First-principles data

With PBEsol, we obtain for tetragonal Fe<sub>3</sub>Co<sub>2</sub>Ir<sub>2</sub>Cu (P4/mmm) (2 + 2 superlattice) (remark: doubtful) a DOS near E<sub>F</sub> (about ±0.4 eV) of 0.966 states/eV per atom.
With PET-OMat-S (machine-learned potential), we obtain for orthorhombic Ni<sub>2</sub>ZnHgGa<sub>2</sub> (Pmmm) (1 + 1 superlattice) a heat of formation of -0.15 eV/atom.